When the Zr-Sc-Zn compound ZrScZn4 (space group P63mc, #186) is calculated with PET-OMAD-S (machine-learned potential), the shear modulus (Hill average) is 49.11 GPa, the Young's modulus (Hill average) is 125.8 GPa, the elastic constant C11 is 164.2 GPa, the elastic constant C12 is 59.90 GPa, the elastic constant C13 is 63.44 GPa and the elastic constant C33 is 157.0 GPa. When Sr2ZnGa (space group R3m) is calculated with r2SCAN, the formation energy is -0.35 eV per atom. When CS2 (space group Pbcn, #60) (at 2 GPa) is calculated with HSE06+D3, the theoretical band gap is 3.34 eV. When the Pt-Cu-Mn compound Pt2Cu2Mn (space group R-3m, #166) (on the lattice of Pt2Cu2Al) is calculated with r2SCAN, the mean distance to the nearest neighbour is 2.595 Å and the mean distance from the Mn site to its 12 nearest neighbours is 2.648 Å.